Within optB86b-vdW, a boron phosphide layer on MoSSe (Se bottom, Mo middle, S top) in AbA Ac stacking (atomic planes listed from the bottom, A/B/C for anions, layers strained to share one in-plane unit cell) (remark: not checked against measurements) is found to have a potential step (top vacuum minus bottom vacuum) of -578.4 mV.
Within rev-vdW-DF2, a bilayer of HfSSe (Se-Hf-S from the bottom) on SnS2 midway between AbC AbC and AbC BcA stacking (sites lettered from the bottom, anions in capitals, strained to a common lattice) (remark: not checked against measurements) is found to have a potential step (top vacuum minus bottom vacuum) of 70.5 mV.
a bilayer of GaSe-type Ga2SeTe (Te-Ga-Ga-Se from the bottom) on ZrSe2 in AbC AccA stacking (atomic planes listed from the bottom, A/B/C for anions, layers strained to share one in-plane unit cell) was studied in HSE06-D3(BJ) on r2SCAN+rVV10 geometries (remark: not checked against measurements), where its potential step (top vacuum minus bottom vacuum) equals -239.3 mV.
a bilayer of GaSe-type Ga2SSe (S-Ga-Ga-Se from the bottom) on PtSe2 in AbC BccB stacking (atomic planes listed from the bottom, A/B/C for anions, layers strained to share one in-plane unit cell) was studied in rev-vdW-DF2 (remark: not checked against measurements), where its potential step (top vacuum minus bottom vacuum) equals 314.4 mV, its ω_shear (rigid layers) equals 13.0 1/cm and its rigid-layer breathing mode frequency equals 26.5 1/cm.
a bilayer of GaSe-type GaInSe2 (Se-Ga-In-Se from the bottom) on GaSe-type GaInSe2 (Se-In-Ga-Se from the bottom) in AbbA BccB stacking (stacking listed bottom to top, anions in uppercase) was studied in optB86b-vdW (remark: not checked against measurements), where its potential step (top vacuum minus bottom vacuum) equals -22.0 mV, its ω_shear (rigid layers) equals 13.7 1/cm, its rigid-layer breathing mode frequency equals 23.9 1/cm and its difference in mean electrostatic potential at the atomic sites (upper layer minus lower) equals -22.8 mV.
a bilayer of GaSe-type GaInS2 (S-In-Ga-S from the bottom) on GaSe in AbbA CaaC stacking (atomic planes listed from the bottom, A/B/C for anions, layers strained to share one in-plane unit cell) was studied in HSE06-D3(BJ) on r2SCAN+rVV10 geometries (remark: not checked against measurements), where its potential step (top vacuum minus bottom vacuum) equals 372.1 mV.
Within rev-vdW-DF2, a bilayer of GaSe-type GaInS2 (S-Ga-In-S from the bottom) on PtSe2 midway between AbC AbbA and AbC BccB stacking (atomic planes listed from the bottom, A/B/C for anions, layers strained to share one in-plane unit cell) (remark: not checked against measurements) is found to have a potential step (top vacuum minus bottom vacuum) of -266.4 mV.
Within HSE06-D3(BJ) on r2SCAN+rVV10 geometries, HfSSe (S-Hf-Se upward) stacked on GaSe in the AbbA CbA configuration (atomic planes listed from the bottom, A/B/C for anions, layers strained to share one in-plane unit cell) (remark: not checked against measurements) is found to have a potential step (top vacuum minus bottom vacuum) of -41.0 mV.
a bilayer of H-MoSTe (S-Mo-Te from the bottom) midway between AbA BaB and AbA CbC stacking (stacking listed bottom to top, anions in uppercase) was studied in HSE06-D3(BJ) on r2SCAN+rVV10 geometries (remark: not checked against measurements; rough, as the gap is nearly or fully closed), where its potential step (top vacuum minus bottom vacuum) equals 2980.6 mV.
Within HSE06-D3(BJ) on r2SCAN+rVV10 geometries, an antiparallel bilayer of CdCl2 on GaSe in AbbA CbA stacking (sites lettered from the bottom, anions in capitals, strained to a common lattice) (remark: not checked against measurements) is found to have a potential step (top vacuum minus bottom vacuum) of 72.8 mV.
an antiparallel bilayer of H-WTe2 on PtS2 in AbC BaB stacking (atomic planes listed from the bottom, A/B/C for anions, layers strained to share one in-plane unit cell) was studied in optB86b-vdW (remark: not checked against measurements), where its potential step (top vacuum minus bottom vacuum) equals 305.4 mV, its ω_shear (rigid layers) equals 15.1 1/cm and its rigid-layer breathing mode frequency equals 25.9 1/cm.
Within HSE06-D3(BJ) on r2SCAN+rVV10 geometries, monolayer MgCl2 on monolayer HfS2 (parallel, AbC BcA stacking) (atomic planes listed from the bottom, A/B/C for anions, layers strained to share one in-plane unit cell) (remark: not checked against measurements) is found to have a potential step (top vacuum minus bottom vacuum) of 41.4 mV.